First-principles data

According to r²SCAN, the (334)/[1-10] STGB in C11b MoSi2 has a min. Mo-Mo interatomic distance, d_min of 2.70 Å, a shortest molybdenum-silicon distance of 2.39 Å and a min. Si-Si interatomic distance, d_min of 2.37 Å.